## MgTi2O4 (space group R3m), double counting: following, bands: pbesol, kelvin: 600, wavelength: 5000
PBEsol+DMFT at 600 K with no U on the anions, paramagnetic, from the conductivity under 0.5 eV results
DMFT plasma frequency from the optical conductivity below 0.5 eV: 2.56 eV

## Sr2CoO4 (space group I4/mmm)
PBEsol+DMFT at 600 K with no U on the anions, paramagnetic, from the conductivity under 0.5 eV results
DMFT plasma frequency from the optical conductivity below 0.5 eV: 2.50 eV

## Nd2Co5B4 (space group Fmmm)
r2SCAN+DMFT at 600 K with a fixed double counting, paramagnetic, from the conductivity under 0.5 eV results
DMFT plasma frequency from the optical conductivity below 0.5 eV: 3.23 eV

## ErFe4B (space group P6/mmm)
r2SCAN+DMFT at 600 K with a fixed double counting, paramagnetic, from the conductivity under 0.5 eV results
DMFT plasma frequency from the optical conductivity below 0.5 eV: 4.35 eV

## ZnTi3N2 (space group P63/mmc)
r2SCAN+DMFT at 600 K with no U on the anions, paramagnetic, from the conductivity under 0.5 eV results
DMFT plasma frequency from the optical conductivity below 0.5 eV: 3.73 eV

## Co2CrAl (space group Fm-3m), u: 0.1, j: 0.0, double counting: fixed, kelvin: 600, wavelength: 365
r2SCAN+DMFT at 600 K with U = 0.1 eV, J = 0 eV and a fixed double counting, paramagnetic, from the conductivity under 0.5 eV results
DMFT plasma frequency from the optical conductivity below 0.5 eV: 4.81 eV

## Mn2Ni (space group Pnma)
r2SCAN+DMFT at 600 K with a fixed double counting, paramagnetic, from the conductivity under 0.5 eV results
DMFT plasma frequency from the optical conductivity below 0.5 eV: 4.05 eV

## Er2Fe3Ga (space group R-3m)
r2SCAN+DMFT at 600 K with a fixed double counting, paramagnetic, from the conductivity under 0.5 eV results
DMFT plasma frequency from the optical conductivity below 0.5 eV: 4.24 eV

## Ba2Mn2O5 (space group Cmcm), double counting: following, bands: pbesol, kelvin: 600, wavelength: 633
PBEsol+DMFT at 600 K with no U on the anions, paramagnetic, from the conductivity under 0.5 eV results
remark: as a metal, which may be false
DMFT plasma frequency from the optical conductivity below 0.5 eV: 0.82 eV

## HfTi4N4 (space group I4/m)
r2SCAN+DMFT at 600 K with no U on the anions, paramagnetic, from the conductivity under 0.5 eV results
DMFT plasma frequency from the optical conductivity below 0.5 eV: 4.74 eV

## Sr2Co2Ge2N (space group C2/m)
r2SCAN+DMFT at 600 K with no U on the anions and a fixed double counting, paramagnetic, from the conductivity under 0.5 eV results
DMFT plasma frequency from the optical conductivity below 0.5 eV: 3.55 eV

## YIrO4 (space group P21/c)
r2SCAN+DMFT at 600 K with no U on the anions, paramagnetic, from the conductivity under 0.5 eV results
remark: as a metal, which may be false
DMFT plasma frequency from the optical conductivity below 0.5 eV: 2.44 eV

## Ti8ON4 (space group P-4m2)
r2SCAN+DMFT at 600 K with no U on the anions, paramagnetic, from the conductivity under 0.5 eV results
DMFT plasma frequency from the optical conductivity below 0.5 eV: 3.96 eV

## ErFe6Ga6 (space group Immm)
r2SCAN+DMFT at 600 K with a fixed double counting, paramagnetic, from the conductivity under 0.5 eV results
DMFT plasma frequency from the optical conductivity below 0.5 eV: 3.83 eV

## Mn5Co6Ga (space group Cmmm)
r2SCAN+DMFT at 600 K with a fixed double counting, paramagnetic, from the conductivity under 0.5 eV results
DMFT plasma frequency from the optical conductivity below 0.5 eV: 4.01 eV

## FeCo2 (space group P4/mmm)
r2SCAN+DMFT at 600 K with a fixed double counting, paramagnetic, from the conductivity under 0.5 eV results
DMFT plasma frequency from the optical conductivity below 0.5 eV: 5.48 eV

## BiCo2O6 (space group P-31m)
PBEsol+DMFT at 600 K with no U on the anions, paramagnetic, from the conductivity under 0.5 eV results
DMFT plasma frequency from the optical conductivity below 0.5 eV: 2.89 eV

## ScTi9N10 (space group P-1)
r2SCAN+DMFT at 600 K with no U on the anions, paramagnetic, from the conductivity under 0.5 eV results
DMFT plasma frequency from the optical conductivity below 0.5 eV: 6.71 eV

## Ti2ZnN (space group Cmcm)
r2SCAN+DMFT at 600 K with no U on the anions, paramagnetic, from the conductivity under 0.5 eV results
DMFT plasma frequency from the optical conductivity below 0.5 eV: 3.65 eV

## ordered Mg0.5Zn0.5Co2 (space group F-43m), double counting: fixed, bands: r2scan, kelvin: 600, wavelength: 5000
r2SCAN+DMFT at 600 K with a fixed double counting, paramagnetic, from the conductivity under 0.5 eV results
DMFT plasma frequency from the optical conductivity below 0.5 eV: 5.05 eV

## MnCoB3 (space group Cmcm)
r2SCAN+DMFT at 600 K with a fixed double counting, paramagnetic, from the conductivity under 0.5 eV results
DMFT plasma frequency from the optical conductivity below 0.5 eV: 3.80 eV

## ErMn2B6 (space group Immm)
r2SCAN+DMFT at 600 K with a fixed double counting, paramagnetic, from the conductivity under 0.5 eV results
DMFT plasma frequency from the optical conductivity below 0.5 eV: 3.78 eV

## Nd2Co2In (space group Cmmm)
r2SCAN+DMFT at 600 K with a fixed double counting, paramagnetic, from the conductivity under 0.5 eV results
DMFT plasma frequency from the optical conductivity below 0.5 eV: 4.11 eV

## Co3GaAl3 (space group R-3m)
r2SCAN+DMFT at 600 K with a fixed double counting, paramagnetic, from the conductivity under 0.5 eV results
DMFT plasma frequency from the optical conductivity below 0.5 eV: 4.72 eV

## CoTi2Se4 (space group C2/m), j: 0.57, double counting: fixed, bands: r2scan, kelvin: 600, wavelength: 5000
r2SCAN+DMFT at 600 K with J = 0.57 eV, no U on the anions and a fixed double counting, paramagnetic, from the conductivity under 0.5 eV results
DMFT plasma frequency from the optical conductivity below 0.5 eV: 2.66 eV

## Mn7PtN2 (space group P4/mmm)
r2SCAN+DMFT at 600 K with no U on the anions and a fixed double counting, paramagnetic, from the conductivity under 0.5 eV results
DMFT plasma frequency from the optical conductivity below 0.5 eV: 3.43 eV

## L10 NiPt, double counting: fixed, kelvin: 600, wavelength: 300
r2SCAN+DMFT at 600 K with a fixed double counting, paramagnetic, from the conductivity under 0.5 eV results
DMFT plasma frequency from the optical conductivity below 0.5 eV: 7.10 eV

## Mn2CoB2 (space group Cmmm)
r2SCAN+DMFT at 600 K with a fixed double counting, paramagnetic, from the conductivity under 0.5 eV results
DMFT plasma frequency from the optical conductivity below 0.5 eV: 4.56 eV

## MnCo5 (space group P-3m1), double counting: fixed, bands: r2scan, kelvin: 600, wavelength: 5000
r2SCAN+DMFT at 600 K with a fixed double counting, paramagnetic, from the conductivity under 0.5 eV results
DMFT plasma frequency from the optical conductivity below 0.5 eV: 5.45 eV

## MnCoAl2 (space group I4/mmm), double counting: fixed, bands: r2scan, kelvin: 600, wavelength: 5000
r2SCAN+DMFT at 600 K with a fixed double counting, paramagnetic, from the conductivity under 0.5 eV results
DMFT plasma frequency from the optical conductivity below 0.5 eV: 3.93 eV

## HoFe4B (space group P6/mmm)
r2SCAN+DMFT at 600 K with a fixed double counting, paramagnetic, from the conductivity under 0.5 eV results
DMFT plasma frequency from the optical conductivity below 0.5 eV: 4.37 eV

## Sc2CrC3 (space group Pbam), double counting: fixed, kelvin: 600, wavelength: 555
r2SCAN+DMFT at 600 K with a fixed double counting, paramagnetic, from the conductivity under 0.5 eV results
DMFT plasma frequency from the optical conductivity below 0.5 eV: 3.28 eV